Relaxed structures from a DFT study of the reaction SiH2I2* → SiH2I* + I* on Si-terminated CoSi2(111) precovered with 9.0 Cl per nm²

They can include metastable forms and reference structures, such as a clean host or a free molecule. Learned potentials proposed many of the starting structures, and made any amorphous part.

A slab (Cl10Co36Si72), relaxed in rev-vdW-DF2 with the first 54 atoms held:
118
Lattice="11.3475 0 0 -5.6737 9.8272 0 0 0 32.5" pbc="T T F"
Si 0 2.184 6
Si 3.783 2.184 6
Si 7.565 2.184 6
Si -1.891 5.46 6
Si 1.891 5.46 6
Si 5.674 5.46 6
Si -3.782 8.735 6
Si 0 8.735 6
Si 3.783 8.735 6
Co 1.891 1.092 6.772
Co 5.674 1.092 6.772
Co 9.456 1.092 6.772
Co 0 4.368 6.772
Co 3.783 4.368 6.772
Co 7.565 4.368 6.772
Co -1.891 7.643 6.772
Co 1.891 7.643 6.772
Co 5.674 7.643 6.772
Si 0 0 7.544
Si 3.783 0 7.544
Si 7.565 0 7.544
Si -1.891 3.276 7.544
Si 1.891 3.276 7.544
Si 5.674 3.276 7.544
Si -3.783 6.552 7.544
Si 0 6.552 7.544
Si 3.783 6.552 7.544
Si 1.891 1.092 9.088
Si 5.674 1.092 9.088
Si 9.456 1.092 9.088
Si 0 4.368 9.088
Si 3.783 4.368 9.088
Si 7.565 4.368 9.088
Si -1.891 7.643 9.088
Si 1.891 7.643 9.088
Si 5.674 7.643 9.088
Co 0 0 9.861
Co 3.783 0 9.861
Co 7.565 0 9.861
Co -1.891 3.276 9.861
Co 1.891 3.276 9.861
Co 5.674 3.276 9.861
Co -3.783 6.552 9.861
Co 0 6.552 9.861
Co 3.783 6.552 9.861
Si 0 2.184 10.633
Si 3.783 2.184 10.633
Si 7.565 2.184 10.633
Si -1.891 5.46 10.633
Si 1.891 5.46 10.633
Si 5.674 5.46 10.633
Si -3.782 8.735 10.633
Si 0 8.735 10.633
Si 3.783 8.735 10.633
Si 5.665 3.25 12.135
Si 9.455 3.248 12.129
Si 1.895 3.263 12.144
Si -0.004 6.529 12.139
Si 3.761 6.532 12.145
Si 7.558 6.532 12.129
Si -5.663 9.813 12.137
Si -1.882 9.805 12.144
Si 1.882 9.786 12.145
Co 7.543 2.145 13.001
Co -0.003 2.17 13.017
Co 3.773 2.161 13.027
Co -1.929 5.42 12.992
Co 5.646 5.433 13.002
Co 1.862 5.456 13.046
Co -3.78 8.713 13.017
Co 3.766 8.707 13.015
Co -0.002 8.686 13.05
Si 9.462 1.077 13.506
Si 7.541 4.338 13.519
Si 5.678 7.633 13.507
Si 1.891 1.077 13.557
Si 5.668 1.06 13.556
Si -0.004 4.354 13.551
Si 3.764 4.358 13.553
Si -1.892 7.624 13.553
Si 1.904 7.635 13.647
Si 8.294 2.576 15.231
Si -1.264 5.802 15.185
Si 6.399 5.863 15.232
Si 0.754 2.64 15.311
Si 4.521 2.589 15.304
Si 2.6 5.868 15.307
Si -2.992 9.13 15.311
Si 0.726 9.111 15.314
Si 4.546 9.152 15.277
Co 2.645 1.505 15.623
Co 6.423 1.484 15.613
Co 10.238 1.518 15.552
Co 8.253 4.741 15.618
Co 4.517 4.788 15.61
Co 6.455 8.073 15.552
Co 0.682 4.856 15.687
Co -1.109 7.958 15.688
Co 2.713 8.095 15.788
Si 0.769 0.426 16.594
Si 4.554 0.393 16.637
Si 8.369 0.537 16.608
Si -1.188 3.654 16.606
Si 2.633 3.718 16.636
Si 6.41 3.682 16.626
Si -3.087 6.943 16.607
Si 4.671 6.95 16.606
Si 0.187 6.641 17.142
Cl 1.943 7.646 17.861
Cl -1.27 3.387 18.643
Cl -3.357 6.989 18.645
Cl 4.527 0.341 18.702
Cl 0.711 0.383 18.655
Cl 8.361 0.655 18.673
Cl 6.327 3.627 18.686
Cl 2.582 3.714 18.701
Cl 4.77 6.876 18.671
Cl -0.35 6.327 19.129
